compound	symmetry	system	functional	remark	result
monoclinic HfO₂	#14	C–Sn defect pair (CO–SnHf), charge +1, spin 1/2, on the O site with 3 Hf at a mean 2.08 Å, about C1 symmetry, nucleus: O with 2 Hf at 1.99 to 2.10 Å and 1 Sn at 2.06 Å, 2.8 Å from the atom with the most spin	HSE06	this charge is never the stable one	Fermi contact hyperfine coupling a_iso of ¹⁷O -7.24 MHz; anisotropic part b of the ¹⁷O hyperfine interaction (A∥ = a_iso + 2b) -3.36 MHz; ¹⁷O quadrupole coupling constant -1.72 MHz; nuclear quadrupole coupling asymmetry η 0.60; integrated spin magnetization in the atom's Voronoi volume 0.019 electrons; s-projected spin magnetization within the atom's PAW sphere 0.001 electrons
theta-Al₂O₃	#12	F–vacancy defect pair (FO–VO), charge 0, spin 1/2, on the O site with 3 Al at a mean 1.83 Å and the O site with 3 Al at a mean 1.79 Å, about C1 symmetry, nucleus: O with 4 Al at 1.79 to 2.04 Å, 3.06 Å from the atom with the most spin	r2SCAN on HSE06 geometries	in a test radical the isotropic part was over 25% off the all-electron value	Fermi contact hyperfine coupling a_iso of ¹⁷O -65.6 MHz; anisotropic part b of the ¹⁷O hyperfine interaction (A∥ = a_iso + 2b) -6.21 MHz